First-principles data

interstitial O atom close to the interface of a-Al2O3 with bixbyite-type In2O3(001), 0.0 Å into the amorphous Al2O3 from interface 2, bonded to 2 Al + 1 O at charge +2, bonded to 4 In at charge -2
functional: TASK
remark: one site in one model; the glass itself may hold the carrier; not converged with the cell's size; the same calculation in HSE06 missed its lab check
ε(+2/0) relative to the valence band maximum of bixbyite In2O3: 0.59 eV